Calculated properties

## CoCl₂* + Zn* -> CoCl* + ZnCl* on Co (0001)
r2SCAN+rVV10//rev-vdW-DF2 results
remark: this method puts whole depositions too far uphill
reaction energy (each species adsorbed separately): 0.13 eV

## bixbyite indium oxide, Zn at the In position (Zn_In), charge-state-specific ground-state geometry
DFT-HSE06 results
remark: not checked against measurements
change in formation energy at a hydrostatic volume change of -1.5% (charge -1, Fermi level at the valence band top): -52 meV
change in formation energy at a hydrostatic volume change of +1.5% (charge -1, Fermi level at the valence band top): 45 meV
change in formation energy at -2% biaxial strain in the (001) plane in the most favourable orientation (charge -1, Fermi level at the valence band top): -118 meV
change in formation energy at +2% biaxial strain in the (001) plane in the most favourable orientation (charge -1, Fermi level at the valence band top): 20 meV
change in formation energy at -1% strain under uniaxial stress along [110] in the most favourable orientation (charge -1, Fermi level at the valence band top): -22 meV
change in formation energy at +1% strain under uniaxial stress along [110] in the most favourable orientation (charge -1, Fermi level at the valence band top): 3 meV